crystal; space group; case; functional; remark; result
a-GaZnO (Ga:Zn = 1:1); -; "O atom (bonded to 1 Ga and 2 Zn; 3.79 Å from the defect) at interstitial H (charge -1; as a hydroxyl; nearest metals Zn at 2.4 Å, Zn at 2.4 Å, Zn at 2.5 Å, Zn at 2.6 Å and Ga at 2.7 Å)"; r²SCAN; "not checked against measurements; a learned potential made the glass; metals trap two of the electrons; includes a lasting rearrangement of the glass; without the cell's charged background, about 0.2 eV higher per unit of positive charge; with the core hole its sign may differ"; "initial-state O 1s binding-energy shift (relative to its element's mean in the defect-free film) -0.28 eV; initial-state O 1s binding-energy shift (relative to the same atom without the defect) 0.06 eV"
inward diffusion of C at the Mo(111) surface; -; 1.9 C atoms/nm², from its most stable site up to 2.15 Å deep to that 2.15 to 4.3 Å deep; r2SCAN+rVV10 + harmonic transition-state theory on rescaled rev-vdW-DF2 geometries and vibrations; the same calculation in rev-vdW-DF2 missed its lab check; "log10 of the rate constant in s⁻¹ (200 °C) -5.7; log10 of the rate constant in s⁻¹ (300 °C) -2.4; log10 of the rate constant in s⁻¹ (400 °C) -0.1"
non-crystalline SiO2 carrying 4.1 OH per nm² of surface; -; "surface O atom (bonded to Si, and to Ge of the adsorbate; 0.3 Å below the adsorbate-free surface's top heavy atom; one of 2 alike) beside the adsorbed product of the step O-H* + O-GeH3* → (O)2GeH2* + H2 (earlier: Ge2H6 binds at O-H and loses GeH3 as GeH4; GeH3 = germyl), adsorbed at a surface density of 0.69 × 10¹⁴ per cm²"; HSE06 ΔSCF on r2SCAN+rVV10 geometries; "its lab check passed, but had no case like this; one small patch, and a learned potential made the glass; the surface is metastable, as it has a lower form; the product may have lower forms"; "core-level O 1s binding energy (from the vacuum level of the adsorbate-free surface, calibrated to one measured line) 537.79 eV; core-level O 1s binding-energy shift (relative to the substrate's own line) -0.38 eV"
amorphous In-Ga-Zn-O (In:Ga:Zn = 2:1:2); -; O atom (bonded to 1 Ga and 3 Zn at 1.91 to 2.06 Å), defect-free, melt-quenched sample 5; LAK on r2SCAN geometries; "such values missed their lab check; a learned potential made the glass; the sign means little, as η is near 1"; quadrupole coupling C_Q of ¹⁷O -3.00 MHz
amorphous In-Ga-Zn-O (In:Ga:Zn = 5:1:3); -; "Zn atom (bonded to 5 O; 3.18 Å from the defect) at interstitial H (charge -1; as H on metal; nearest metals In at 1.8 Å, In at 1.9 Å, Zn at 2.8 Å, Ga at 2.9 Å and Zn at 3.2 Å)"; HSE06 on r2SCAN geometries; "such values missed their lab check; a learned potential made the glass; usually not the lowest form at this charge"; quadrupole coupling C_Q of ⁶⁷Zn -16.4 MHz
elementary step Rh(CH2CHCH2)(CO)2* → Rh(CH2CHCH)(CO)2* + H* on RhAl(110) (Al/Rh termination, Rh precoverage 15.8 nm⁻²); -; lateral cell area: 1.01 nm²; r2SCAN+rVV10//rev-vdW-DF2; the same calculation in rev-vdW-DF2 missed its lab check on clean surfaces' barriers; "energy of the transition state relative to the gas-phase reactant -4.04 eV; energy of the transition state less that on the clean surface, both relative to the gas -1.81 eV"
wurtzite GaN; P63mc; Fe on Ga's site next to Si on Ga's site, charge +1, spin 5/2, about C1 symmetry, nucleus: N with 3 Ga at 1.94 to 1.96 Å and 1 Fe at 1.96 Å, 1.96 Å from the atom with the most spin; PBEsol on HSE06 geometries; -; "isotropic ¹⁴N hyperfine coupling a 4.58 MHz; axial ¹⁴N hyperfine coupling b (A∥ = a + 2b) 0.95 MHz; quadrupole coupling eQVzz/h of ¹⁴N -0.73 MHz; net spin on the atom (in its Voronoi cell) 0.213 electrons"
fluorinated anatase TiO2(101), with 5.2 terminal F and 5.2 bridging F per nm²; -; etch step *TiF2 + HCl(g) → *TiF2-Cl + H (on 1 O) (HCl splitting its H-Cl bond), 1.16 nm² cell; rev-vdW-DF2//r2SCAN+rVV10; not checked against measurements; "activation barrier (from the adsorbed state) 1.31 eV; transition-state energy (relative to the separated reactants) 1.15 eV; reverse barrier 0.10 eV; overall barrier (largest rise from any state to a later one) 1.31 eV"